First-principles data

solid C12H24B3N3 (SMILES C1CCN2B(C1)N1CCCCB1N1CCCCB21), molecular crystal, C2/c, Z = 4 (primitive cell), ordered model of the disordered structure by rev-vdW-DF2 => mean bond length ⟨d(B–N)⟩ 1.445 Å, mean bond length ⟨d(B–C)⟩ 1.588 Å, shortest non-bonded B...H distance between molecules 2.40 Å, closest approach of hydrogen atoms in different molecules 1.98 Å, shortest non-bonded C...B distance between molecules 3.46 Å
gaseous AsH2(NH2), name: aminoarsine by binary-encounter-Bethe (BEB) theory on Hartree-Fock orbitals with an ωB97M-V threshold (remark: this method missed its lab check) => maximum total EI cross section 7.42 Å²
near-interface V_Si for SiO₂ on polar-face 4H-SiC (model 4), 6.4 Å into the 4H-SiC from interface 2, the C face, (000-1), of 4H-SiC against SiO2, at a site bonded to 4 C, Fermi level at the VBM of 4H-SiC, against Si by HISS (remark: one site in one model; the defect moves or rebonds away from this site; not checked against measurements) => formation energy, charge state +2 4.18 eV, formation energy, charge state +1 5.59 eV
intermediate of the gas-phase ligand exchange Pt(acac)2 + SiCl4 → Pt(acac)Cl + SiCl3OC(CH3)(CHC(CH3)(O)), singlet, with both the old and the new bonds; acac: acetylacetonate by r2SCAN-D4//ωB97X-D3(BJ) (remark: not checked against measurements) => enthalpy minus the summed enthalpies of the isolated reactants, all at 298 K 47.3 kJ mol⁻¹
TaB2 in P6/mmm, La on Ta's site by r²SCAN (remark: not checked against measurements; the ideal crystal is unstable in this method) => La impurity formation energy, referenced to bulk La and bulk Ta 3.68 eV
Cl-terminated Ge(100)-(2×1) (one Cl per dimer atom), recoil ejection of Cl from the surface, one trajectory, outermost Cl atom with 1 Cl-Ge bond to the surface given 4.607 eV at 25° from the outward surface normal, random unshadowed azimuth, cell area 1.28 nm², T = 0 K by r2SCAN molecular dynamics => instantaneous restoring force experienced by Cl at time 12.36 fs 2.44 eV/Å, instantaneous restoring force experienced by Cl at time 27.53 fs 2.04 eV/Å, instantaneous restoring force experienced by Cl at time 46.31 fs 1.40 eV/Å, instantaneous restoring force experienced by Cl at time 73.13 fs 0.47 eV/Å, instantaneous restoring force experienced by Cl at time 108.07 fs 0.14 eV/Å
β-ZrF₄(100) bearing one additional ZrF₄ unit, reaction Zr(NH2)3* + F* → ZrF(NH2)3(g) at the added Zr atom (originally bonded to 6 F), periodic surface cell, 1.54 nm² in area by r2SCAN+rVV10 (remark: not checked against measurements; a state may be metastable) => energy change on desorption of the etch product 3.51 eV
amorphous indium gallium oxide with an atomic In:Ga ratio of 2:1, O atom (bonded to 2 In and 2 Ga at 1.94 to 2.23 Å), defect-free quenched configuration #5 by LAK on r2SCAN geometries (remark: such values missed their lab check; a learned potential made the glass) => oxygen-17 quadrupolar coupling C_Q -2.45 MHz
2H-AlN, Al-on-N antisite defect (Al_N), total magnetization (μB): 0 for q = +4, 1 for q = +3 by r²SCAN (remark: the same atoms are lower as another defect; one charge is never the lowest (negative U); an unsure charge correction; such energies were too low in their lab check) => Eem for electron capture at q = +4 (vertical, if radiative) 1.89 eV, vertical excitation energy from the defect level to the CBM, initial charge state +3 4.42 eV, Eem for hole capture at q = +3 (vertical, if radiative) 0.48 eV, vertical optical transition energy for hole ionization at q = +4 3.01 eV
reaction Al(CH3CH(CH2)CH3)2(iPr-amd)* → Al(CH3CH(CH2)CH3)(iPr-amd)* + CH3CH(CH2)CH3* on Al/Cu-terminated η2-CuAl(001) (axes b < c < a), iPr-amd: N,N'-diisopropylacetamidinate by harmonic transition-state theory on r2SCAN+rVV10//rev-vdW-DF2 (remark: the same calculation in rev-vdW-DF2 missed its lab check on barriers) => 200 °C forward rate constant, log10(k/s⁻¹) 11.8, 300 °C forward rate constant, log10(k/s⁻¹) 12.2, 400 °C forward rate constant, log10(k/s⁻¹) 12.4, log10 of the reverse rate constant in s⁻¹ at 300 °C, per site at unit coverages 1.6, log10 of the probability of reaction per surface impingement from the gas at 300 °C 0.0
CH4 adsorbed on fluorinated α-Al2O3(1-102), with 8.2 terminal F and 8.2 bridging F per nm², coverage 0.82 per nm², intact by r2SCAN+rVV10 (remark: the surface is metastable, as it has a lower form) => deformation energy of the substrate 0.00 eV, adsorbate distortion energy 0.00 eV, adsorbate-surface interaction energy relative to the deformed fragments -0.13 eV, non-local van der Waals contribution to the adsorption energy -0.09 eV, ΔZPVE upon adsorption 0.02 eV, maximum harmonic frequency of the adsorbate 3156 cm^-1
MFM capacitor at V = 0 (film: Pca21 HfO₂ (001), both electrodes: Mo (110)), 8 cation planes thick, bcc Mo strained to fit the film, abrupt single-domain model, polarization counted from cubic fluorite, with 1 O removed for each outermost cation at its top interface, polarized away from the top interface by TASK on r2SCAN+rVV10 geometries (remark: not checked against measurements) => n-type Schottky barrier shift at the top interface with respect to the stoichiometric case -0.31 eV
gas-phase dissociative electron attachment e⁻ + ScCl2(NEt2) → ScCl(NEt2)⁻ (rearranged) + Cl by r2SCAN-D4//ωB97X-D3(BJ) (remark: not checked against measurements) => reaction threshold energy from thermochemistry at 0 K 4.53 eV
α-quartz SiO₂, C atom occupying an O lattice site adjacent to a P atom occupying a Si lattice site (C_O–P_Si), energetically preferred configuration in each charge state by HSE06 (remark: the supercell may bias an open shell's anisotropy; not checked against measurements) => defect level E(+1/0) − Ev, hydrostatic strain with ΔV/V₀ = -1.5% 3.238 eV, defect level E(+1/0) − Ev, hydrostatic strain with ΔV/V₀ = +1.5% 3.234 eV, ε(+1/0) − E_VBM at -2% biaxial (001) strain 3.258 eV, ε(+1/0) − E_VBM at +2% biaxial (001) strain 3.203 eV, (+1/0) charge transition level above the VBM at -1% strain under uniaxial stress along [100], most favorable defect orientation 3.237 eV, (+1/0) charge transition level above the VBM at +1% strain under uniaxial stress along [100], most favorable defect orientation 3.224 eV
gaseous SiH3(dmae), name: (2-dimethylaminoethoxy)silane by G0W0@ωB97X-D3(BJ)//ωB97X-D3(BJ) => negative of the energy of occupied level 7 relative to vacuum, counted from the highest, degenerate levels grouped 13.6 eV, negative of the energy of occupied level 8 relative to vacuum, counted from the highest, degenerate levels grouped 14.4 eV, negative of the energy of occupied level 9 relative to vacuum, counted from the highest, degenerate levels grouped 14.6 eV, negative of the energy of occupied level 10 relative to vacuum, counted from the highest, degenerate levels grouped 15.0 eV, negative of the energy of occupied level 11 relative to vacuum, counted from the highest, degenerate levels grouped 15.3 eV, negative of the energy of occupied level 12 relative to vacuum, counted from the highest, degenerate levels grouped 16.0 eV
SiC in P6₃mc, no. 186, interstitial aluminum at the basal 90° Shockley partial with an carbon core, 4H polytype, Burgers vector 1/3⟨1-100⟩, line along ⟨11-20⟩, glide plane (0001), core structure: glide set, with the double-period reconstruction, one defect per 12.3 Å of line by r²SCAN (remark: not checked against measurements) => (+1/-1) transition level above the bulk valence band maximum for the defect at the dislocation core 1.26 eV, Fermi level above the bulk VBM at which the defect in the bulk changes between charge states +3 and +1 1.76 eV